Computed values

KNa2BiO4 (I-42m) / DFT (r2SCAN) / calculated density 4.424 g/cm^3 / mean nearest-neighbor separation 2.179 angstrom / unit-cell edge length a 5.988 angstrom / cell length c 7.496 angstrom / average Bi-site bond length (4 nearest neighbors) 2.012 angstrom
ZrNbC2 (R3m) / DFT (r2SCAN) / calculated density 6.968 g/cm^3 / mean nearest-neighbor separation 2.282 angstrom / unit-cell edge length a 3.206 angstrom / cell length c 16.71 angstrom / average Zr-site bond length (6 nearest neighbors) 2.345 angstrom
ordered In0.5Ga0.5Ni (P4/mmm) / DFT (r2SCAN) / calculated density 9.256 g/cm^3 / mean nearest-neighbor separation 2.542 angstrom / unit-cell edge length a 2.940 angstrom / cell length c 6.266 angstrom / average In-site bond length (14 nearest neighbors) 2.855 angstrom
InGaAl2B2Sb6 (Cm) / DFT (r2SCAN) / calculated density 5.177 g/cm^3 / mean nearest-neighbor separation 2.493 angstrom / unit-cell edge length a 22.13 angstrom / b lattice parameter 4.184 angstrom / cell length c 7.268 angstrom / angle β between the conventional lattice vectors a and c 109.2 deg
TiZnB (P-3m1) / DFT (r2SCAN) / calculated density 5.537 g/cm^3 / mean nearest-neighbor separation 2.250 angstrom / unit-cell edge length a 2.986 angstrom / cell length c 9.636 angstrom / average Zn-site bond length (12 nearest neighbors) 2.870 angstrom
WTaGe2Si2 (Amm2) / DFT (r2SCAN) / calculated density 10.63 g/cm^3 / mean nearest-neighbor separation 2.673 angstrom / unit-cell edge length a 4.663 angstrom / b lattice parameter 4.668 angstrom / cell length c 8.124 angstrom / average Ta-site bond length (10 nearest neighbors) 2.696 angstrom
LaAuZnP2 (P3m1) / DFT (r2SCAN) / calculated density 7.382 g/cm^3 / mean nearest-neighbor separation 2.592 angstrom / unit-cell edge length a 4.189 angstrom / cell length c 6.857 angstrom / average distance from the P site to its first coordination shell 2.674 angstrom
WRh5 (P-62m) / DFT (r2SCAN) / calculated density 13.85 g/cm^3 / mean nearest-neighbor separation 2.679 angstrom / unit-cell edge length a 4.719 angstrom / cell length c 4.340 angstrom / average Rh-site bond length (12 nearest neighbors) 2.702 angstrom
ordered Cd0.6Hg0.4Te (Imm2) / DFT (r2SCAN) / calculated density 6.466 g/cm^3 / mean nearest-neighbor separation 2.840 angstrom / unit-cell edge length a 4.646 angstrom / b lattice parameter 23.20 angstrom / cell length c 6.560 angstrom / average Hg-site bond length (4 nearest neighbors) 2.846 angstrom
Pt2CoAl (P4/mmm) / DFT (r2SCAN) / calculated density 14.29 g/cm^3 / mean nearest-neighbor separation 2.662 angstrom / unit-cell edge length a 3.919 angstrom / cell length c 3.603 angstrom / average Co-site bond length (12 nearest neighbors) 2.698 angstrom
CuInBr4 (I-4) / DFT (r2SCAN) / calculated density 4.352 g/cm^3 / mean nearest-neighbor separation 2.460 angstrom / cell length c 11.24 angstrom / average In-site bond length (4 nearest neighbors) 2.545 angstrom
BSe (P-3m1) / r2SCAN+rVV10 / calculated density 4.524 g/cm^3 / mean nearest-neighbor separation 1.888 angstrom / unit-cell edge length a 3.258 angstrom / cell length c 7.170 angstrom / minimum B–neighbor distance d_min 1.682 angstrom